Relaxed structures from a DFT study of Mg on Si's site next to P on C's site in SiC (P63mc); 4H polytype

They can include metastable forms, forms that only their symmetry keeps from distorting, and reference structures, such as a clean host or a free molecule. Many lattices were held, and may come from another functional. Learned potentials proposed many of the starting structures, and made any amorphous part.

A supercell with the defect (47 C, 1 Mg, 1 P and 47 Si atoms, net moment 1 μB), relaxed in r2SCAN:
96
Lattice="9.2337 5.3311 0 -9.2337 5.3311 0 0 5.3311 10.0772" pbc="T T T"
Si -3.079 5.341 0
Si 3.078 5.339 0
Si -1.577 7.971 0.01
Si 1.576 7.964 0.008
P 0 10.628 1.763
C -1.564 2.707 1.885
C 1.564 2.707 1.885
C -6.103 5.33 1.884
C -3.075 5.329 1.89
C 0 5.334 1.889
C 3.076 5.328 1.891
C 6.103 5.331 1.885
C -1.57 7.946 1.9
C 1.57 7.946 1.899
C -4.621 7.993 1.887
C 4.622 7.993 1.887
Si -4.587 4.434 2.517
Si 4.59 4.434 2.517
Si -1.546 4.468 2.524
Si 1.547 4.467 2.524
Si -6.153 7.106 2.52
Si -3.104 7.079 2.527
Si 0.001 7.098 2.533
Si 3.106 7.078 2.526
Si 6.155 7.106 2.52
Si 0 1.961 2.56
Si -1.715 9.677 2.583
Si 1.716 9.676 2.581
C -1.536 4.449 4.422
C 1.539 4.449 4.422
C -6.152 7.102 4.412
C -3.083 7.099 4.417
C 0.001 7.108 4.428
C 3.087 7.099 4.416
C 6.155 7.102 4.412
C -4.617 9.764 4.408
C -1.567 9.761 4.44
C 1.57 9.76 4.44
C 4.621 9.764 4.408
C 0.002 12.464 4.43
Si -3.086 5.325 5.036
Si 3.088 5.324 5.035
Si -7.679 8.002 5.037
Si -4.616 7.993 5.043
Si -1.547 7.991 5.048
Si 1.549 7.99 5.047
Si 4.619 7.994 5.043
Si 7.681 8.002 5.037
Si 0.001 10.661 5.012
Si 0.001 5.333 5.068
Si -3.093 10.662 5.053
Si 3.095 10.662 5.053
C -4.613 7.996 6.929
C -1.542 8.016 6.908
C 1.543 8.015 6.908
C 4.615 7.997 6.929
C -6.131 10.652 6.903
C -3.082 10.667 6.927
C 0.001 10.665 6.908
C 3.083 10.666 6.928
C 6.133 10.653 6.905
C -1.559 13.318 6.911
C 1.561 13.318 6.91
C 0 5.339 6.988
Si 1.617 6.26 7.546
Si 0 8.886 7.548
Si -1.541 11.544 7.55
Si 0.002 14.16 7.503
Si -1.617 6.262 7.55
Si -6.149 8.89 7.555
Si -3.08 8.896 7.562
Si 3.081 8.895 7.562
Si 6.149 8.891 7.557
Si 1.542 11.542 7.551
Si -4.611 11.555 7.567
Si 4.61 11.555 7.567
C -1.761 6.346 9.359
C 1.765 6.345 9.354
C 0 8.886 9.444
C -1.54 11.531 9.445
C 1.542 11.525 9.447
C 0.001 13.917 9.36
Mg -0.002 5.357 9.51
C -6.156 8.896 9.451
C -3.093 8.927 9.453
C 3.094 8.923 9.452
C 6.154 8.897 9.452
C -4.577 11.564 9.457
C 4.577 11.563 9.457
Si -4.613 8.004 10.069
Si -1.566 8.008 10.051
Si 1.564 8.01 10.052
Si 4.615 8.004 10.069
Si -6.128 10.689 10.056
Si 0.001 10.656 10.07
Si 6.131 10.692 10.056

A supercell with the defect (47 C, 1 Mg, 1 P and 47 Si atoms, net moment 1 μB), relaxed in HSE06:
96
Lattice="9.2337 5.3311 0 -9.2337 5.3311 0 0 5.3311 10.0772" pbc="T T T"
Si -1.584 7.965 0.014
Si 1.583 7.962 0.012
P 0.001 10.621 1.761
C -1.563 2.706 1.884
C 1.564 2.707 1.884
C -6.102 5.33 1.885
C -3.075 5.328 1.891
C 0 5.333 1.89
C 3.076 5.328 1.891
C 6.103 5.33 1.885
C -1.571 7.944 1.903
C 1.572 7.944 1.902
C -4.621 7.992 1.887
C 4.622 7.992 1.887
Si -4.586 4.433 2.517
Si 4.589 4.433 2.517
Si -1.545 4.467 2.523
Si 1.547 4.467 2.524
Si -6.153 7.106 2.52
Si -3.106 7.077 2.528
Si 0.001 7.097 2.534
Si 3.107 7.077 2.527
Si 6.156 7.106 2.52
Si 0.001 1.96 2.557
Si -1.719 9.674 2.585
Si 1.721 9.674 2.584
C -1.535 4.448 4.422
C 1.538 4.448 4.422
C -6.152 7.102 4.412
C -3.083 7.099 4.417
C 0.002 7.108 4.428
C 3.087 7.099 4.417
C 6.155 7.102 4.412
C -4.617 9.763 4.408
C -1.567 9.761 4.441
C 1.571 9.76 4.441
C 4.621 9.764 4.408
C 0.002 12.462 4.428
Si -3.086 5.324 5.036
Si 3.089 5.324 5.035
Si -7.679 8.001 5.036
Si -4.616 7.993 5.043
Si -1.547 7.991 5.047
Si 1.549 7.991 5.047
Si 4.619 7.993 5.043
Si 7.681 8.001 5.036
Si 0.001 10.661 5.011
Si 0.001 5.333 5.068
Si -3.093 10.662 5.053
Si 3.096 10.662 5.053
C -4.614 7.997 6.93
C -1.543 8.017 6.908
C 1.544 8.017 6.907
C 4.615 7.998 6.929
C -6.131 10.653 6.903
C -3.083 10.668 6.928
C 0 10.666 6.908
C 3.083 10.667 6.929
C 6.132 10.653 6.904
C -1.558 13.319 6.911
C 1.559 13.319 6.911
C 0 5.341 6.987
Si -1.618 6.264 7.547
Si 1.618 6.263 7.545
Si 0 8.887 7.548
Si -1.542 11.544 7.55
Si 0.001 14.164 7.495
Si -6.149 8.891 7.556
Si -3.081 8.896 7.563
Si 3.081 8.896 7.563
Si 6.149 8.891 7.557
Si 1.541 11.543 7.551
Si -4.612 11.556 7.567
Si 4.61 11.556 7.568
C -1.765 6.347 9.356
C 1.766 6.346 9.353
C 0 8.886 9.444
C -1.539 11.53 9.446
C 1.54 11.528 9.447
C 0 13.908 9.362
Mg -0.001 5.364 9.506
C -6.155 8.897 9.452
C -3.094 8.928 9.453
C 3.095 8.926 9.453
C 6.154 8.897 9.453
C -4.576 11.565 9.458
C 4.576 11.564 9.457
Si -1.566 8.009 10.049
Si 1.567 8.011 10.049
Si -4.612 8.005 10.068
Si 4.614 8.005 10.068
Si -6.127 10.691 10.055
Si -3.078 10.672 10.076
Si 0.001 10.655 10.07
Si 3.078 10.671 10.076
Si 6.129 10.692 10.055

A supercell with the defect (47 C, 1 Mg, 1 P and 47 Si atoms, net moment 1 μB), relaxed in PBEsol:
96
Lattice="9.2337 5.3311 0 -9.2337 5.3311 0 0 5.3311 10.0772" pbc="T T T"
Si -3.08 5.339 0.002
Si 3.073 5.335 0.003
P 0.004 10.652 1.753
C -1.567 2.71 1.888
C 1.563 2.71 1.891
C -6.102 5.33 1.886
C -3.076 5.331 1.891
C -0.001 5.335 1.889
C 3.077 5.327 1.891
C 6.104 5.333 1.884
C 1.567 7.947 1.893
C -4.621 7.993 1.886
C -1.566 7.951 1.894
C 4.621 7.993 1.887
Si -4.586 4.433 2.519
Si 4.591 4.433 2.518
Si -1.546 4.471 2.526
Si 1.545 4.472 2.528
Si -6.152 7.106 2.521
Si -3.101 7.084 2.525
Si 0.001 7.103 2.53
Si 3.102 7.082 2.523
Si 6.154 7.107 2.521
Si -0.004 1.969 2.578
Si -1.711 9.68 2.581
Si 1.711 9.676 2.582
C -1.535 4.45 4.422
C 1.538 4.45 4.422
C -6.15 7.101 4.41
C -3.081 7.101 4.415
C 0.001 7.108 4.425
C 3.086 7.101 4.415
C 6.155 7.102 4.411
C -4.615 9.763 4.407
C -1.564 9.764 4.439
C 1.569 9.761 4.442
C 4.621 9.764 4.408
C 0.001 12.469 4.442
Si -3.085 5.326 5.035
Si 3.089 5.324 5.03
Si -7.676 8.003 5.04
Si -4.614 7.992 5.043
Si -1.545 7.993 5.045
Si 1.547 7.99 5.043
Si 4.619 7.993 5.042
Si 7.679 8.004 5.041
Si 0.002 10.665 5.012
Si 0 5.333 5.068
Si -3.092 10.663 5.053
Si 3.096 10.662 5.054
C -4.61 7.993 6.93
C -1.54 8.017 6.908
C 1.541 8.014 6.909
C 4.614 7.996 6.929
C -6.129 10.648 6.901
C -3.082 10.665 6.929
C 0.001 10.666 6.909
C 3.084 10.663 6.93
C 6.134 10.651 6.904
C -1.562 13.318 6.909
C 1.568 13.315 6.907
C -0.002 5.333 6.984
Si -1.612 6.262 7.545
Si 1.611 6.251 7.526
Si -0.002 8.889 7.549
Si 0.007 14.143 7.52
Si -6.147 8.884 7.555
Si -3.079 8.893 7.564
Si 3.08 8.89 7.561
Si 6.151 8.889 7.559
Si -1.541 11.547 7.554
Si 1.542 11.543 7.555
Si -4.611 11.554 7.565
Si 4.613 11.551 7.568
C 1.781 6.355 9.348
C -1.759 6.35 9.359
C -6.157 8.889 9.45
C -0.006 8.888 9.446
C -1.547 11.531 9.447
C 1.547 11.517 9.449
C 0.006 13.938 9.352
Mg -0.005 5.34 9.506
C -3.097 8.924 9.454
C 3.091 8.909 9.451
C 6.153 8.894 9.452
C -4.581 11.563 9.455
C 4.578 11.553 9.457
Si -4.616 7.999 10.07
Si -1.57 8.01 10.056
Si 1.546 8.021 10.068
Si 4.617 8.001 10.07
Si -6.122 10.673 10.066
Si -0.002 10.662 10.07
Si 6.134 10.686 10.058
Si -1.558 13.311 10.074
Si 1.554 13.297 10.071

A supercell with the defect (47 C, 1 Mg, 1 P and 47 Si atoms, net moment 1 μB), relaxed in RPBE:
96
Lattice="9.2337 5.3311 0 -9.2337 5.3311 0 0 5.3311 10.0772" pbc="T T T"
Si -3.08 5.339 0.002
Si 3.073 5.335 0.003
P 0.004 10.651 1.758
C -1.567 2.71 1.887
C 1.563 2.71 1.89
C -6.103 5.331 1.886
C -3.076 5.331 1.891
C -0.001 5.335 1.889
C 3.077 5.328 1.892
C 6.104 5.333 1.884
C 1.567 7.947 1.893
C -4.621 7.993 1.886
C -1.566 7.951 1.894
C 4.621 7.993 1.886
Si -4.587 4.433 2.519
Si 4.591 4.433 2.518
Si -1.546 4.471 2.526
Si 1.545 4.472 2.528
Si -6.152 7.106 2.521
Si -3.101 7.084 2.525
Si 0.001 7.102 2.53
Si 3.102 7.082 2.524
Si 6.154 7.107 2.521
Si -0.004 1.968 2.577
Si -1.711 9.681 2.581
Si 1.711 9.676 2.582
C -1.535 4.45 4.422
C 1.538 4.45 4.422
C -6.151 7.101 4.41
C -3.081 7.101 4.415
C 0.001 7.108 4.425
C 3.086 7.101 4.415
C 6.155 7.102 4.411
C -4.615 9.763 4.407
C -1.564 9.764 4.44
C 1.569 9.761 4.442
C 4.621 9.764 4.408
C 0.001 12.469 4.442
Si -3.085 5.326 5.035
Si 3.089 5.324 5.03
Si -7.676 8.003 5.04
Si -4.615 7.992 5.043
Si -1.545 7.993 5.045
Si 1.547 7.99 5.043
Si 4.619 7.993 5.042
Si 7.68 8.005 5.041
Si 0.002 10.664 5.012
Si 0 5.334 5.069
Si -3.092 10.663 5.053
Si 3.096 10.662 5.053
C -4.61 7.993 6.93
C -1.54 8.017 6.908
C 1.541 8.014 6.909
C 4.614 7.996 6.929
C -6.129 10.648 6.901
C -3.082 10.665 6.928
C 0.001 10.666 6.909
C 3.083 10.663 6.93
C 6.134 10.651 6.904
C -1.562 13.319 6.909
C 1.568 13.315 6.907
C -0.002 5.333 6.984
Si -1.613 6.262 7.547
Si 1.611 6.25 7.527
Si -0.002 8.888 7.549
Si 0.007 14.144 7.518
Si -6.147 8.884 7.555
Si -3.079 8.893 7.564
Si 3.08 8.89 7.561
Si 6.151 8.889 7.558
Si -1.541 11.547 7.553
Si 1.542 11.543 7.554
Si -4.611 11.554 7.565
Si 4.613 11.551 7.568
C 1.78 6.353 9.349
C -1.758 6.349 9.36
C -6.157 8.889 9.45
C -0.006 8.887 9.446
C -1.546 11.531 9.446
C 1.546 11.518 9.449
C 0.006 13.936 9.352
Mg -0.005 5.341 9.511
C -3.096 8.924 9.454
C 3.091 8.91 9.451
C 6.154 8.895 9.452
C -4.58 11.563 9.455
C 4.578 11.554 9.456
Si -4.616 8 10.07
Si -1.57 8.009 10.056
Si 1.547 8.02 10.067
Si 4.617 8.002 10.07
Si -6.122 10.673 10.065
Si -0.002 10.661 10.07
Si 6.133 10.687 10.058
Si -1.559 13.311 10.074
Si 1.556 13.296 10.072
